Calculated properties

When interstitial H (charge +1) in amorphous indium gallium zinc oxide with an atomic ratio of In:Ga:Zn = 4:2:3 is calculated with r²SCAN (remark: not checked against measurements; a learned potential made the glass; without the cell's charged background, about 0.2 eV higher per unit of positive charge; with the core hole its sign may differ; some sites aren't minima in HSE06; some sites include a lasting rearrangement of the glass), the average over 24 defect sites of the mean initial-state O 1s core-level binding-energy shift of non-hydroxyl O atoms within 4 Å of the defect, relative to the same atoms without the defect is 0.09 eV, the initial-state O 1s BE shift (avg. over non-OH O within 4 Å of the defect vs. same atoms without it, min. of 24 sites) is -0.10 eV and the defect-induced change in the average initial-state 1s binding energy of the same non-hydroxyl oxygen atoms within 4 Å of the defect (maximum across 24 sites) is 0.22 eV.
We ran r²SCAN on an O atom (bonded to 2 In, 1 Ga and 1 Zn; 3.06 Å from the defect) at interstitial H (charge -1; as a hydroxyl; nearest metals Zn at 2.3 Å, In at 2.5 Å, Zn at 2.5 Å, In at 2.7 Å and In at 3.0 Å) in amorphous indium gallium zinc oxide with an atomic ratio of In:Ga:Zn = 3:1:1 (remark: not checked against measurements; a learned potential made the glass; metals trap two of the electrons, and in HSE06 such forms are almost never as stable as charge +1; without the cell's charged background, about 0.2 eV higher per unit of positive charge; with the core hole its sign may differ) and found that its initial-state ΔBE(O 1s) vs. the O mean in the defect-free film is 0.08 eV and its change in the atom's initial-state O 1s binding energy on introducing the defect is 0.02 eV.
We ran r²SCAN on an O atom (bonded to 2 Ga and 1 Zn; 3.03 Å from the defect) at an O vacancy holding two H (charge +2; as one H on metal and a hydroxyl; the missing O was bonded to 1 Ga and 3 Zn; nearest metals Ga at 1.8 Å, Zn at 1.9 Å, Zn at 2.5 Å, Ga at 3.2 Å and Zn at 3.2 Å) in amorphous oxide of Ga and Zn in the atomic ratio 1:5 (remark: not checked against measurements; a learned potential made the glass; without the cell's charged background, about 0.2 eV higher per unit of positive charge; with the core hole its sign may differ) and found that its initial-state ΔBE(O 1s) vs. the O mean in the defect-free film is 0.42 eV and its change in the atom's initial-state O 1s binding energy on introducing the defect is 0.29 eV.
We ran r²SCAN on an O atom (bonded to 1 In and 2 Zn; 3.29 Å from the defect) at interstitial H (charge -1; as a hydroxyl; nearest metals Zn at 2.5 Å, Ga at 2.7 Å, Zn at 2.7 Å, In at 2.9 Å and In at 2.9 Å) in amorphous In-Ga-Zn oxide (In:Ga:Zn = 2:1:3) (remark: not checked against measurements; a learned potential made the glass; it may ionize in a larger cell; metals trap two of the electrons, and in HSE06 such forms are almost never as stable as charge +1; includes a lasting rearrangement of the glass; without the cell's charged background, about 0.2 eV higher per unit of positive charge; with the core hole its sign may differ) and found that its initial-state ΔBE(O 1s) vs. the O mean in the defect-free film is -0.47 eV and its change in the atom's initial-state O 1s binding energy on introducing the defect is -0.19 eV.
When an O atom (bonded to 2 In and 2 Zn; 3.25 Å from the defect) at an O vacancy (charge 0; the missing O was bonded to 1 In and 3 Zn; nearest metals Zn at 1.7 Å, Zn at 1.7 Å, Zn at 1.7 Å, In at 2.5 Å and In at 3.4 Å) in amorphous oxide of In and Zn in the atomic ratio 1:5 is calculated with r²SCAN (remark: not checked against measurements; a learned potential made the glass; with the core hole its sign may differ), the initial-state ΔBE(O 1s) vs. the O mean in the defect-free film is 0.22 eV and the change in the atom's initial-state O 1s binding energy on introducing the defect is -0.03 eV.
We ran r²SCAN on an O atom (bonded to 1 Ga and 2 Zn; 3.44 Å from the defect) at interstitial H (charge -1; as H on metal; nearest metals Ga at 1.7 Å, Ga at 1.8 Å, Ga at 2.8 Å, Ga at 3.0 Å and Ga at 3.6 Å) in amorphous oxide of Ga and Zn in the atomic ratio 5:1 (remark: not checked against measurements; a learned potential made the glass; usually not the lowest form at this charge; includes a lasting rearrangement of the glass; without the cell's charged background, about 0.2 eV higher per unit of positive charge; with the core hole its sign may differ) and found that its initial-state ΔBE(O 1s) vs. the O mean in the defect-free film is -0.49 eV and its change in the atom's initial-state O 1s binding energy on introducing the defect is -0.07 eV.
When an O atom (bonded to 4 In; 2.94 Å from the defect) (the higher in shift of 2 such) at an O vacancy holding two H (charge 0; as two H on metals; the missing O was bonded to 4 In; nearest metals In at 2.2 Å, In at 2.2 Å, In at 2.2 Å, In at 2.4 Å and In at 3.7 Å) in amorphous oxide of In and Ga in the atomic ratio 3:1 is calculated with r²SCAN (remark: not checked against measurements; a learned potential made the glass; with the core hole its sign may differ), the initial-state ΔBE(O 1s) vs. the O mean in the defect-free film is 0.03 eV and the change in the atom's initial-state O 1s binding energy on introducing the defect is 0.01 eV.
We ran r²SCAN on an O atom (bonded to 3 Ga; 3.65 Å from the defect) at an O vacancy holding two H (charge 0; as two H on metals; the missing O was bonded to 3 Ga; nearest metals Ga at 1.9 Å, Ga at 2.2 Å, Ga at 2.6 Å, Ga at 2.7 Å and Ga at 2.9 Å) in non-crystalline Ga2O3 (remark: not checked against measurements; a learned potential made the glass; with the core hole its sign may differ) and found that its initial-state ΔBE(O 1s) vs. the O mean in the defect-free film is -0.15 eV and its change in the atom's initial-state O 1s binding energy on introducing the defect is 0.22 eV.
When an O atom (neighbours In at 2.12 Å (which has 5 O), In at 2.14 Å (6 O), In at 2.22 Å (5 O), In at 2.28 Å (6 O)) in non-crystalline In2O3 (defect-free, quenched sample 7) is calculated with r²SCAN (remark: not checked against measurements; a learned potential made the glass), the initial-state ΔBE(O 1s) vs. the O mean in the defect-free film is 0.55 eV.
We ran r²SCAN on an O atom (bonded to 2 Ga and 1 Zn; 2.67 Å from the defect) at an O vacancy with one H 2.2 Å away (charge -1; as H on metal; the missing O was bonded to 2 Ga and 1 Zn; the metals nearest to the vacant site are Ga at 1.6 Å, Ga at 1.6 Å, Zn at 2.1 Å, Ga at 3.2 Å and Zn at 3.4 Å) in non-crystalline InGaZnO4 formed by cooling at 3 kelvin per picosecond (remark: not checked against measurements; a learned potential made the glass; metals trap two of the electrons, and in HSE06 such forms are almost never as stable as charge +1; without the cell's charged background, about 0.2 eV higher per unit of positive charge; with the core hole its sign may differ) and found that its initial-state ΔBE(O 1s) vs. the O mean in the defect-free film is -0.37 eV and its change in the atom's initial-state O 1s binding energy on introducing the defect is -0.18 eV.
We ran r²SCAN on an O atom (bonded to 3 In; to 4 In without the defect; 3.47 Å from the defect) at an O vacancy holding two H (charge +2; as one H on metal and a hydroxyl; the missing O was bonded to 2 In and 1 Ga; nearest metals Ga at 1.8 Å, In at 2.0 Å, In at 2.3 Å, In at 3.2 Å and In at 3.5 Å) in amorphous In-Ga-Zn oxide (In:Ga:Zn = 10:1:1) (remark: not checked against measurements; a learned potential made the glass; without the cell's charged background, about 0.2 eV higher per unit of positive charge; with the core hole its sign may differ) and found that its initial-state ΔBE(O 1s) vs. the O mean in the defect-free film is 0.04 eV and its change in the atom's initial-state O 1s binding energy on introducing the defect is 0.00 eV.
We ran r²SCAN on an O atom (bonded to 2 In and 1 Ga; 1.59 Å from the defect) at interstitial H (charge +1; as a hydroxyl; nearest metals Ga at 2.4 Å, Ga at 2.5 Å, In at 2.6 Å, Ga at 2.9 Å and In at 3.3 Å) in amorphous oxide of In and Ga in the atomic ratio 1:2 (remark: not checked against measurements; a learned potential made the glass; includes a lasting rearrangement of the glass; without the cell's charged background, about 0.2 eV higher per unit of positive charge; with the core hole its sign may differ) and found that its initial-state ΔBE(O 1s) vs. the O mean in the defect-free film is -0.24 eV and its change in the atom's initial-state O 1s binding energy on introducing the defect is -0.06 eV.
We ran r²SCAN on an O atom (bonded to 1 In, 1 Ga and 1 Zn; 3.86 Å from the defect) at interstitial H (charge -1; as a hydroxyl; nearest metals Ga at 2.5 Å, In at 2.7 Å, In at 2.8 Å, In at 3.2 Å and Ga at 3.2 Å) in amorphous indium gallium zinc oxide with an atomic ratio of In:Ga:Zn = 1:4:1 (remark: not checked against measurements; a learned potential made the glass; metals trap two of the electrons, and in HSE06 such forms are almost never as stable as charge +1; without the cell's charged background, about 0.2 eV higher per unit of positive charge; with the core hole its sign may differ) and found that its initial-state ΔBE(O 1s) vs. the O mean in the defect-free film is -0.24 eV and its change in the atom's initial-state O 1s binding energy on introducing the defect is -0.07 eV.
We ran r²SCAN on an O atom (bonded to 2 In and 1 Ga; to 2 In and 2 Ga without the defect; 3.05 Å from the defect) at an O vacancy (charge 0; the missing O was bonded to 1 In, 2 Ga and 1 Zn; nearest metals Ga at 1.8 Å, In at 1.8 Å, Zn at 2.5 Å, Ga at 2.5 Å and Ga at 3.5 Å) in amorphous In-Ga-Zn oxide (In:Ga:Zn = 3:2:1) (remark: not checked against measurements; a learned potential made the glass; with the core hole its sign may differ) and found that its initial-state ΔBE(O 1s) vs. the O mean in the defect-free film is -0.13 eV and its change in the atom's initial-state O 1s binding energy on introducing the defect is 0.07 eV.
When an O atom (bonded to 1 In and 2 Ga; 2.65 Å from the defect) at an O vacancy (charge +2; the missing O was bonded to 1 In, 1 Ga and 1 Zn; nearest metals Zn at 2.3 Å, In at 2.4 Å, Ga at 2.6 Å, In at 3.0 Å and In at 3.2 Å) in amorphous indium gallium zinc oxide with an atomic ratio of In:Ga:Zn = 2:3:1 is calculated with r²SCAN (remark: not checked against measurements; a learned potential made the glass; includes a lasting rearrangement of the glass; without the cell's charged background, about 0.2 eV higher per unit of positive charge; with the core hole its sign may differ), the initial-state ΔBE(O 1s) vs. the O mean in the defect-free film is -0.10 eV and the change in the atom's initial-state O 1s binding energy on introducing the defect is -0.14 eV.
When an O atom (bonded to 4 In; 2.85 Å from the defect) at an O vacancy holding one H (charge -1; as H on metal; the missing O was bonded to 3 In and 1 Ga; nearest metals Ga at 1.9 Å, In at 2.4 Å, In at 2.6 Å, In at 2.7 Å and In at 3.1 Å) in amorphous oxide of In and Ga in the atomic ratio 1:1 is calculated with r²SCAN (remark: not checked against measurements; a learned potential made the glass; it may ionize in a larger cell; metals trap two of the electrons, and in HSE06 such forms are almost never as stable as charge +1; includes a lasting rearrangement of the glass; without the cell's charged background, about 0.2 eV higher per unit of positive charge; with the core hole its sign may differ), the initial-state ΔBE(O 1s) vs. the O mean in the defect-free film is 0.34 eV and the change in the atom's initial-state O 1s binding energy on introducing the defect is 0.16 eV.
We ran r²SCAN on an O atom (bonded to 2 Ga and 1 Zn; 3.99 Å from the defect) at an O vacancy with one H 3.6 Å away (charge -1; as H on metal; the missing O was bonded to 1 Ga and 3 Zn; the metals nearest to the vacant site are Zn at 1.2 Å, Ga at 1.6 Å, Zn at 2.4 Å, Ga at 3.0 Å and Ga at 3.5 Å) in amorphous indium gallium zinc oxide with an atomic ratio of In:Ga:Zn = 1:3:2 (remark: not checked against measurements; a learned potential made the glass; metals trap two of the electrons, and in HSE06 such forms are almost never as stable as charge +1; without the cell's charged background, about 0.2 eV higher per unit of positive charge; with the core hole its sign may differ) and found that its initial-state ΔBE(O 1s) vs. the O mean in the defect-free film is -0.17 eV and its change in the atom's initial-state O 1s binding energy on introducing the defect is -0.03 eV.
We ran r²SCAN on an O atom (bonded to 2 In and 2 Ga; 3.35 Å from the defect) at an O vacancy holding one H (charge -1; as H on metal; the missing O was bonded to 1 In and 2 Ga; nearest metals Ga at 1.7 Å, In at 1.8 Å, Ga at 2.2 Å, Ga at 3.2 Å and Ga at 3.3 Å) in amorphous oxide of In and Ga in the atomic ratio 1:5 (remark: not checked against measurements; a learned potential made the glass; metals trap two of the electrons, and in HSE06 such forms are almost never as stable as charge +1; without the cell's charged background, about 0.2 eV higher per unit of positive charge; with the core hole its sign may differ) and found that its initial-state ΔBE(O 1s) vs. the O mean in the defect-free film is 0.12 eV and its change in the atom's initial-state O 1s binding energy on introducing the defect is -0.32 eV.
When an O atom (bonded to 2 In and 2 Zn; to 1 In and 2 Zn without the defect; 2.65 Å from the defect) at interstitial H (charge -1; as H on metal; nearest metals Zn at 1.6 Å, In at 2.0 Å, In at 2.7 Å, Zn at 2.7 Å and Zn at 2.8 Å) in amorphous oxide of In and Zn in the atomic ratio 1:1 is calculated with r²SCAN (remark: not checked against measurements; a learned potential made the glass; usually not the lowest form at this charge; includes a lasting rearrangement of the glass; without the cell's charged background, about 0.2 eV higher per unit of positive charge; with the core hole its sign may differ), the initial-state ΔBE(O 1s) vs. the O mean in the defect-free film is -0.37 eV and the change in the atom's initial-state O 1s binding energy on introducing the defect is 0.03 eV.
When an O atom (bonded to 2 Ga and 1 Zn; 3.29 Å from the defect) at interstitial H (charge +1; as a hydroxyl; nearest metals Ga at 2.5 Å, Zn at 2.5 Å, Zn at 2.8 Å, Ga at 3.0 Å and Zn at 3.3 Å) in amorphous oxide of Ga and Zn in the atomic ratio 1:2 is calculated with r²SCAN (remark: not checked against measurements; a learned potential made the glass; includes a lasting rearrangement of the glass; without the cell's charged background, about 0.2 eV higher per unit of positive charge; with the core hole its sign may differ), the initial-state ΔBE(O 1s) vs. the O mean in the defect-free film is 0.19 eV and the change in the atom's initial-state O 1s binding energy on introducing the defect is 0.09 eV.
When an O atom (bonded to 3 In and 1 Zn; 3.80 Å from the defect) at an O vacancy with one H 3.7 Å away (charge +1; as H on metal; the missing O was bonded to 3 In and 1 Zn; the metals nearest to the vacant site are Zn at 1.6 Å, In at 2.1 Å, In at 2.6 Å, Zn at 3.0 Å and In at 3.0 Å) in amorphous indium gallium zinc oxide with an atomic ratio of In:Ga:Zn = 5:1:3 is calculated with r²SCAN (remark: not checked against measurements; a learned potential made the glass; without the cell's charged background, about 0.2 eV higher per unit of positive charge; with the core hole its sign may differ), the initial-state ΔBE(O 1s) vs. the O mean in the defect-free film is -0.32 eV and the change in the atom's initial-state O 1s binding energy on introducing the defect is -0.17 eV.
When an O atom (bonded to 1 In and 3 Zn; 2.88 Å from the defect) at an O vacancy holding one H (charge -1; as H on metal; the missing O was bonded to 4 Zn; nearest metals Zn at 1.7 Å, Zn at 1.8 Å, Zn at 2.3 Å, Zn at 3.2 Å and Zn at 3.4 Å) in amorphous oxide of In and Zn in the atomic ratio 1:2 is calculated with r²SCAN (remark: not checked against measurements; a learned potential made the glass; it may ionize in a larger cell; metals trap two of the electrons, and in HSE06 such forms are almost never as stable as charge +1; includes a lasting rearrangement of the glass; without the cell's charged background, about 0.2 eV higher per unit of positive charge; with the core hole its sign may differ), the initial-state ΔBE(O 1s) vs. the O mean in the defect-free film is 0.38 eV and the change in the atom's initial-state O 1s binding energy on introducing the defect is 0.09 eV.
We ran r²SCAN on an O atom (bonded to 3 Ga; 3.76 Å from the defect) at interstitial H (charge +1; as a hydroxyl; nearest metals Ga at 2.4 Å, Zn at 2.5 Å, Zn at 2.6 Å, Ga at 2.7 Å and Ga at 3.0 Å) in amorphous Ga-Zn oxide (Ga:Zn = 2:1) (remark: not checked against measurements; a learned potential made the glass; includes a lasting rearrangement of the glass; without the cell's charged background, about 0.2 eV higher per unit of positive charge; with the core hole its sign may differ) and found that its initial-state ΔBE(O 1s) vs. the O mean in the defect-free film is 0.01 eV and its change in the atom's initial-state O 1s binding energy on introducing the defect is -0.46 eV.
We ran r²SCAN on an O atom (bonded to 2 In and 2 Ga; 3.07 Å from the defect) at an O vacancy (charge 0; the missing O was bonded to 4 In; nearest metals In at 1.7 Å, In at 1.9 Å, In at 2.3 Å, In at 2.4 Å and Ga at 3.5 Å) in amorphous In-Ga oxide (In:Ga = 2:1) (remark: not checked against measurements; a learned potential made the glass; it may ionize in a larger cell; with the core hole its sign may differ) and found that its initial-state ΔBE(O 1s) vs. the O mean in the defect-free film is 0.24 eV and its change in the atom's initial-state O 1s binding energy on introducing the defect is 0.25 eV.